Calculated properties

| formula | symmetry | system | theory | remark | result |
|---|---|---|---|---|---|
| KSrAs | P4/nmm | - | DFT (PBEsol) | - | incompressibility 19 GPa |
| monoclinic Mg2SbN3 | C2/c | - | HSE06 hybrid DFT | - | calculated smallest direct gap 2.707 eV |
| monoclinic C11H7N | P21 | - | optB86b-vdW | - | calculated smallest direct gap 2.729 eV |
| tetragonal MgIn2SiN4 | I-42m | - | M06-SX | - | calculated smallest direct gap 2.982 eV |
| PtTaNbTe6 | Cm | - | r2SCAN meta-GGA | - | D(E) averaged from about 0.2 eV below to about 0.2 eV above EF 0.237 states/eV per atom |
| tetragonal KGaPbS4 | I-4 | - | BEEF-vdW | - | ΔHf -0.7 eV atom⁻¹ |
| monoclinic K2Li2HfS4 | C2/m | - | HSE06 hybrid DFT | doubtful | conduction-band effective mass 0.54 m₀ |
| orthorhombic BaSrMg5Hg5 | Pmmm | - | DFT (PBEsol) | - | ΔHf -0.4 eV atom⁻¹ |
| SnSi5N8 | F-43m | - | DFT (PBEsol) | - | elastic stiffness constant C44 257.9 GPa; Poisson's ratio νH in the Hill approximation 0.225; empirically predicted hardness HV 27.99 GPa; polycrystalline P-wave velocity 10.38 km/s; transverse wave speed cT in a polycrystalline solid 6.184 km/s; Debye temperature derived from elastic moduli 976.8 K |
| rhombohedral ordered Cd0.25Hg0.75Te | R3m | - | SevenNet-l3i5 (machine-learned potential) | - | volume 37 A^3/atom |
| ZrAg3S4 | P-43m | - | MS2 | - | volume 28 A^3/atom |
| tetragonal HfTiIr4Zn2 | I-4m2 | biaxial ε∥ = -1.6%, (001) plane | GAM | - | D(E) averaged from about 0.4 eV below to about 0.4 eV above EF 0.359 states/eV per atom |
| LaTaN2O | Fmmm | - | vdW-DF-cx | - | conduction-band effective mass 0.35 m₀ |
| orthorhombic Sc2Se2Te | Immm | - | HSE06 hybrid DFT | - | a 3.970 Å; unit-cell edge length b 5.366 Å; c-axis lattice parameter 12.66 Å; density 4.622 g/cm3; mean distance to the closest neighbouring atom 2.733 Å; smallest first-neighbour distance of tellurium 2.904 Å |
| Ba4Pt | Pm-3m | -0.75% biaxial strain in the (001) plane | r2SCAN meta-GGA | - | density 4.818 g/cm3; mean distance to the closest neighbouring atom 3.434 Å; smallest first-neighbour distance of platinum 3.164 Å; longest Pt–neighbour distance in the first coordination sphere 3.203 Å; strain along the (001) plane normal 0.481 % |
| tetragonal barium tungsten oxide (BaWO4) | I41/amd | - | DFT (PBEsol) | - | volume 19 A^3/atom |